1. hexagonal Sc$_4$AuGaC$_2$ (P$\bar{6}$m2): r2SCAN meta-GGA N(E$_F$) including spin-orbit coupling 0.43 per eV per atom